Computed values

Task: estimate the rev-vdW-DF2 result for solid Ga2(C6H9F3NO)2(Me)4 (C6H9F3NO has SMILES CC(C)(C)N=C([O-])C(F)(F)F) (molecular lattice, sp. gr. P21/c, primitive-cell Z = 2, hypothetical packing borrowed from the Al congener, ordered version of a disordered structure).
Answer: mean Ga-N bond length 2.165 Å, mean Ga-O bond length 2.310 Å, mean Ga-C bond length 1.959 Å, shortest intermolecular H-H contact 2.23 Å, shortest intermolecular C-H contact 2.87 Å and shortest intermolecular N-H contact 2.85 Å

Task: estimate the rev-vdW-DF2 result for Ga2(NiPr2)2H4 as a crystalline solid (molecular crystal, space group C2/c, Z = 2 in the primitive cell, hypothetical structure based on the Al analogue).
Answer: mean Ga-N bond length 2.040 Å, shortest intermolecular H-H contact 2.27 Å, shortest intermolecular C-H contact 2.91 Å, shortest intermolecular C-C contact 3.52 Å and shortest intermolecular Ga-C contact 4.39 Å

Q: What does rev-vdW-DF2 give for solid Ga(C12H22N3)H2 (C12H22N3 has SMILES CN(C)Cc1ccc(CNC(C)(C)C)[n-]1) (molecular crystal, space group C2/c, Z = 4 in the primitive cell, hypothetical structure based on the Al analogue)?
A: The mean Ga-N bond length is 2.217 Å, the shortest intermolecular C-H contact is 2.34 Å, the shortest intermolecular H-H contact is 1.97 Å, the shortest intermolecular N-C contact is 3.37 Å and the shortest intermolecular Ga-C contact is 4.28 Å.

Q: What does rev-vdW-DF2 give for solid Ga(C10H18N3)H2 (C10H18N3 has SMILES CN(C)Cc1ccc(CN(C)C)[n-]1) (molecular crystal, space group P21/c, Z = 4 in the primitive cell, hypothetical structure based on the Al analogue)?
A: The mean Ga-N bond length is 2.220 Å, the shortest intermolecular C-H contact is 2.57 Å, the shortest intermolecular H-H contact is 2.16 Å, the shortest intermolecular C-C contact is 3.41 Å and the shortest intermolecular Ga-C contact is 3.85 Å.